{"compound": "hcp elemental silver", "space_group": "P63/mmc", "system": "(0001) biaxial strain, ε∥ = +1%, ε⊥ = 0", "method": "r²SCAN", "remark": "without LO-TO splitting", "highest Γ-point phonon frequency [cm⁻¹]": 160}